With HSE06, we obtain for Ti2Sn (space group P63/mmc) an elastic constant C44 of 61.75 GPa, a Poisson's ratio (Hill average) of 0.262, a longitudinal speed of sound in a polycrystal of 5.839 km/s, a transverse speed of sound in a polycrystal of 3.315 km/s and an elastic Debye temperature of 419.3 K.
With PBEsol, we obtain for GaIn₃N₃As (space group P3m1) an elastic constant C44 of 16.65 GPa, a Poisson's ratio (Hill average) of 0.377, a longitudinal speed of sound in a polycrystal of 4.679 km/s, a transverse speed of sound in a polycrystal of 2.082 km/s and an elastic Debye temperature of 272.3 K.
Calculations on RuZn₄Cd₂ (space group I4/mmm) with MACE-MPA-0 (machine-learned potential) yield an elastic constant C44 of 56.57 GPa, a Poisson's ratio (Hill average) of 0.286, a longitudinal speed of sound in a polycrystal of 4.374 km/s, a transverse speed of sound in a polycrystal of 2.394 km/s and an elastic Debye temperature of 306.1 K.
With PET-OMat-S (machine-learned potential), we obtain for Pt₆PbAl (space group P4/mmm) an elastic constant C44 of 61.14 GPa, a Poisson's ratio (Hill average) of 0.371, a longitudinal speed of sound in a polycrystal of 3.759 km/s, a transverse speed of sound in a polycrystal of 1.700 km/s and an elastic Debye temperature of 224.9 K.
Calculations on CoAu₂In₂ (space group P3m1) with r2SCAN yield an elastic constant C44 of 40.41 GPa and a largest spin moment on one atom of 1.696 μB.
Calculations on EuOBr (space group R-3m) with SevenNet-l3i5 (machine-learned potential) yield an elastic constant C44 of 3.50 GPa and a Poisson's ratio (Hill average) of 0.305.
Calculations on CrCoAl (space group I4mm) with MACE-MPA-0 (machine-learned potential) (remark: doubtful: it relaxed to a cell whose proportions differ from the given one's by over 8%) yield an elastic constant C44 of 136.7 GPa, a Poisson's ratio (Hill average) of 0.273, a longitudinal speed of sound in a polycrystal of 6.000 km/s, a transverse speed of sound in a polycrystal of 3.355 km/s and an elastic Debye temperature of 488.8 K.
With PET-OMat-S (machine-learned potential), we obtain for LaAgSb (space group P6₃/mmc) an elastic constant C44 of 39.23 GPa, a Poisson's ratio (Hill average) of 0.271, a longitudinal speed of sound in a polycrystal of 3.471 km/s, a transverse speed of sound in a polycrystal of 1.945 km/s and an elastic Debye temperature of 214.0 K.
With PET-OMAD-S (machine-learned potential), we obtain for CaAl₂Te₄ (space group P-42m) an elastic constant C44 of 1.96 GPa and a Poisson's ratio (Hill average) of 0.402.
Calculations on V4C2InSn (space group P-6m2) with MACE-MPA-0 (machine-learned potential) yield an elastic constant C44 of 49.95 GPa, a Poisson's ratio (Hill average) of 0.288, a longitudinal speed of sound in a polycrystal of 5.655 km/s, a transverse speed of sound in a polycrystal of 3.084 km/s and an elastic Debye temperature of 429.2 K.
With CHGNet 0.3.0 (machine-learned potential), we obtain for BaSnV₂O₈ (space group P-3m1) an elastic constant C44 of 10.41 GPa, a Poisson's ratio (Hill average) of 0.372, a longitudinal speed of sound in a polycrystal of 4.114 km/s, a transverse speed of sound in a polycrystal of 1.855 km/s and an elastic Debye temperature of 240.8 K.
With EAM (force field), we obtain for FeNi₉Pd₂ (space group P4/mmm) an elastic constant C44 of 99.01 GPa, a Poisson's ratio (Hill average) of 0.320, a longitudinal speed of sound in a polycrystal of 5.093 km/s, a transverse speed of sound in a polycrystal of 2.620 km/s and an elastic Debye temperature of 384.8 K.
With PBEsol, we obtain for WNi₇ (space group Fm-3m) (remark: doubtful) an elastic constant C44 of 147.8 GPa, a Poisson's ratio (Hill average) of 0.309, a longitudinal speed of sound in a polycrystal of 5.869 km/s, a transverse speed of sound in a polycrystal of 3.083 km/s and an elastic Debye temperature of 461.7 K.
With HSE06, we obtain for ordered MnAl₀.₅Ga₀.₅ (space group P4/mmm) (remark: doubtful) an elastic constant C44 of 45.69 GPa, a Poisson's ratio (Hill average) of 0.216, a longitudinal speed of sound in a polycrystal of 4.915 km/s, a transverse speed of sound in a polycrystal of 2.956 km/s and an elastic Debye temperature of 386.8 K.
With GAM, we obtain for ordered Hg₀.₇₅Mg₀.₂₅Te (space group R3m) an elastic constant C44 of 10.08 GPa, a Poisson's ratio (Hill average) of 0.311, a longitudinal speed of sound in a polycrystal of 2.642 km/s, a transverse speed of sound in a polycrystal of 1.383 km/s and an elastic Debye temperature of 136.4 K.
Calculations on Na₂AgAuTe₂ (space group P-6m2) with PET-OMat-S (machine-learned potential) yield an elastic constant C44 of 4.97 GPa, a Poisson's ratio (Hill average) of 0.328, a longitudinal speed of sound in a polycrystal of 2.682 km/s, a transverse speed of sound in a polycrystal of 1.358 km/s and an elastic Debye temperature of 150.0 K.
With PET-OMat-S (machine-learned potential), we obtain for ReRh₅Ni₂ (space group I4/mmm) an elastic constant C44 of 158.1 GPa, a Poisson's ratio (Hill average) of 0.279, a longitudinal speed of sound in a polycrystal of 5.649 km/s, a transverse speed of sound in a polycrystal of 3.127 km/s and an elastic Debye temperature of 436.6 K.
With PBEsol, we obtain for In₃PAs₂ (space group P-3m1) an elastic constant C44 of 42.35 GPa, a Poisson's ratio (Hill average) of 0.326, a longitudinal speed of sound in a polycrystal of 4.147 km/s, a transverse speed of sound in a polycrystal of 2.106 km/s and an elastic Debye temperature of 251.4 K.
Calculations on V₅RuSi₂ (space group P-4m2) with PET-OMat-S (machine-learned potential) yield an elastic constant C44 of 100.8 GPa, a Poisson's ratio (Hill average) of 0.276, a longitudinal speed of sound in a polycrystal of 7.229 km/s, a transverse speed of sound in a polycrystal of 4.021 km/s and an elastic Debye temperature of 567.3 K.
With PBEsol, we obtain for Mg3Hg4Se7 (space group R3m) an elastic constant C44 of 12.79 GPa, a Poisson's ratio (Hill average) of 0.368, a longitudinal speed of sound in a polycrystal of 3.348 km/s, a transverse speed of sound in a polycrystal of 1.530 km/s and an elastic Debye temperature of 169.7 K.
With MACE-MPA-0 (machine-learned potential), we obtain for Sc₄HfNi₅ (space group P4/mmm) an elastic constant C44 of 41.20 GPa, a Poisson's ratio (Hill average) of 0.317, a longitudinal speed of sound in a polycrystal of 5.038 km/s, a transverse speed of sound in a polycrystal of 2.610 km/s and an elastic Debye temperature of 344.3 K.
With Stillinger-Weber (force field), we obtain for ordered Cd₀.₁₂₅Zn₀.₈₇₅S₀.₇₅Se₀.₂₅ (space group P3m1) an elastic constant C44 of 29.91 GPa, a Poisson's ratio (Hill average) of 0.324, a longitudinal speed of sound in a polycrystal of 5.256 km/s, a transverse speed of sound in a polycrystal of 2.680 km/s and an elastic Debye temperature of 323.1 K.
With MACE-MPA-0 (machine-learned potential), we obtain for Ti₄NbN₄ (space group I4/m) an elastic constant C44 of 122.8 GPa, a Poisson's ratio (Hill average) of 0.260, a longitudinal speed of sound in a polycrystal of 8.598 km/s, a transverse speed of sound in a polycrystal of 4.896 km/s and an elastic Debye temperature of 732.8 K.
With HSE06, we obtain for BiGaWO₆ (space group P312) an elastic constant C44 of 67.97 GPa, a Poisson's ratio (Hill average) of 0.312, a longitudinal speed of sound in a polycrystal of 5.441 km/s, a transverse speed of sound in a polycrystal of 2.844 km/s and an elastic Debye temperature of 405.8 K.
With PET-OMat-S (machine-learned potential), we obtain for Ti₂MnPt₂CoAl₂ (space group P-4m2) an elastic constant C44 of 98.85 GPa, a Poisson's ratio (Hill average) of 0.315, a longitudinal speed of sound in a polycrystal of 5.347 km/s, a transverse speed of sound in a polycrystal of 2.782 km/s and an elastic Debye temperature of 385.2 K.
With MACE-MPA-0 (machine-learned potential), we obtain for MoPt4 (space group R-3m) an elastic constant C44 of 48.78 GPa, a Poisson's ratio (Hill average) of 0.379, a longitudinal speed of sound in a polycrystal of 4.277 km/s, a transverse speed of sound in a polycrystal of 1.888 km/s and an elastic Debye temperature of 253.9 K.
With r2SCAN, we obtain for LiCdBN₂ (space group I-4m2) (keeping the LiMgBN₂ lattice) an elastic constant C44 of -27.69 GPa.
Calculations on Zr₄Mo₂C₃ (space group P3m1) with PET-OMat-S (machine-learned potential) yield an elastic constant C44 of 23.99 GPa, a Poisson's ratio (Hill average) of 0.371, a longitudinal speed of sound in a polycrystal of 5.553 km/s, a transverse speed of sound in a polycrystal of 2.515 km/s and an elastic Debye temperature of 339.4 K.
Calculations on SrIn₂O₄ (space group I4/mmm) with MACE-MPA-0+D3(BJ) (machine-learned potential) yield an elastic constant C44 of 28.32 GPa, a Poisson's ratio (Hill average) of 0.325, a longitudinal speed of sound in a polycrystal of 5.092 km/s, a transverse speed of sound in a polycrystal of 2.592 km/s and an elastic Debye temperature of 359.1 K.
Calculations on Hg4CdSe2Te3 (space group R3m) with MACE-MPA-0 (machine-learned potential) yield an elastic constant C44 of 11.83 GPa, a Poisson's ratio (Hill average) of 0.334, a longitudinal speed of sound in a polycrystal of 2.816 km/s, a transverse speed of sound in a polycrystal of 1.406 km/s and an elastic Debye temperature of 144.3 K.
Calculations on Y3PtZn2 (space group P-3m1) with SevenNet-0 (machine-learned potential) yield an elastic constant C44 of 21.60 GPa, a Poisson's ratio (Hill average) of 0.378, a longitudinal speed of sound in a polycrystal of 3.813 km/s, a transverse speed of sound in a polycrystal of 1.691 km/s and an elastic Debye temperature of 201.8 K.
Calculations on Zr₂TiS₄Se₂ (space group P3m1) with PET-MAD-S 1.6+D3(BJ) (machine-learned potential) yield an elastic constant C44 of 9.34 GPa and a Poisson's ratio (Hill average) of 0.222.